Calculated properties

crystal, case, method, remark, reactant Ead (negative for exothermic adsorption) [eV], overall reaction energy ΔE (isolated reactants → isolated products) [eV], E(separated products) − E(separated reactants) at the best site found [eV], "net energy change for adsorption plus surface reaction, starting from separated reactants and excluding product desorption [eV]", desorption energy of the gaseous byproduct [eV]
(101) face of α-cristobalite (SiO2) bearing 4.9 single silanols (≡Si–OH) per square nanometre, "reaction Zr-O-H* + GaMe3 → Zr-O-GaMe2* + CH4 (next cycle's ligand exchange; following O-H* + ZrCl4 → O-ZrCl3* + HCl and then O-ZrCl3* + H2O → O-ZrCl2(OH)* + HCl and then O-ZrCl2(OH)* + H2O → O-ZrCl(OH)2* + HCl and then O-ZrCl(OH)2* + H2O → O-Zr(OH)3* + HCl; the grafted Zr is bonded to one O and one OH of the surface), cell area 1.63 nm²", r²SCAN+rVV10, not checked against measurements, -0.99, -1.50, -1.63, -1.62, 0.12